Simulation summary

r²SCAN with HSE06 band edges gives interstitial H in MgSO4 in Pnma a (1+/1-) transition level above the valence band of 4.90 eV and a (1+/1-) transition level below the conduction band of 2.94 eV. r²SCAN with HSE06 band edges predicts that a Nᵢ center in LiBeN in P2₁/c (under the most favorable growth conditions for the defect) has a formation energy (charge -3, Fermi level at VBM) of 12.94 eV. r²SCAN+U gives the (10-1) surface of Ba2MnO3 in C2/c (ending in BaMn over BaO2) a surface formation energy of 0.63 J/m². r2SCAN predicts that the EuBi₂O₄Br (102) surface in P4/mmm (O termination above O and Bi) has a surface formation energy of 0.57 J/m². r²SCAN+rVV10 with HSE06 band edges gives a Hᵢ center in MgCdGe₂As₄ in I4̄ (under the most favorable growth conditions for the defect) a formation energy (charge +1, Fermi level at VBM) of 0.92 eV and a formation energy (charge -1, Fermi level at VBM) of 2.69 eV. r2SCAN predicts that the (101) surface of Nb2RuB2 in P4/mnc (ending in B over Nb) has an outward relaxation of surface B atoms relative to the slab center of -0.15 Å. r²SCAN+U gives the MnZr(BO₃)₂ (101̄4) surface in R3̄ (O termination above O and MnZrB₂O₂) a filled surface-state position with respect to the VB maximum of 0.56 eV and a mean of the two principal surface stresses (tension positive) of 1.2 N/m. r²SCAN with HSE06 band edges gives C on O's site in Mg2Pt3O8 in C2/m (site 4i at 0.1 0 0.36, in equilibrium with the phases into which the crystal would decompose) (remark: further charges may be stable) a defect formation energy at mid-gap of 7.46 eV. r2SCAN predicts that the Rh₆Zn₅Si (011) surface in Immm (Zn termination above Rh, Zn and Rh and, on the other side, Rh termination above Zn) has a mean specific surface energy of 2.14 J/m² and an azimuthally averaged mean surface stress (tensile > 0) of 1.5 N/m. r²SCAN+rVV10 with HSE06 band edges gives S vacancy in SrSbS2F in P-1 (site 2i at 0.22 0.96 0.19) (remark: further charges may be stable) a no. of unpaired electrons for defect charge +2 of 0.00, a no. of unpaired electrons for defect charge +1 of 1 and a no. of unpaired electrons for defect charge 0 of 0.00. r²SCAN+rVV10 with HSE06 band edges gives a Cr_{Al} center in Ag₂Al₂Te₃S in C2 a no. of unpaired electrons for defect charge +1 of 2, a no. of unpaired electrons for defect charge 0 of 3, a no. of unpaired electrons for defect charge -1 of 4 and a no. of unpaired electrons for defect charge -2 of 5. r²SCAN+rVV10 with HSE06 band edges predicts that a Si_{As} center in BaGa₂As₂ in P2₁/c (crystallographic site 4e at (0.24, 0.68, 0.05), synthesis conditions most favoring the defect) (remark: further charges may be stable) has a defect formation energy at mid-gap of 0.54 eV. r²SCAN+U gives a statistically disordered mixed crystal of LaV₀.₇₅Ti₀.₂₅O₃ in Pnma a mean magnitude of ms(Ti) inside atomic spheres of 0.07 Bohr magnetons and a mean magnitude of ms(V) inside atomic spheres of 1.66 Bohr magnetons. HSE06 predicts that interstitial potassium diffusion in silicon carbide (4H, singly positive) (remark: r2SCAN's barrier changed by -0.42 eV from the smaller supercell to the larger, so it may not be converged in the cell's size; At the highest saddle the closed shell isn't the lowest electronic state; r2SCAN's value in the smaller cell, where this and the later corrections are taken, differs from the larger cell's by 0.43 eV; this method missed its lab check) has a migration energy within the (0 0 1) plane of 2.14 eV. DD-RSH-CAM predicts that O vacancy in SnO in Pmn21 (remark: further charges may be stable) has a (2+/1+) double donor level above the valence band of 0.75 eV, a (2+/1+) double donor level below the conduction band of 1.66 eV, a (1+/0) donor level above the valence band of 0.99 eV and a donor ionization energy (1+/0) of 1.42 eV. r²SCAN+rVV10 predicts that the NaAu(CN₃S₂)₂·3H₂O (010) surface in P1̄ (H termination above H and O, from the bulk band edges) has an E_vac − E_VBM of 5.50 eV.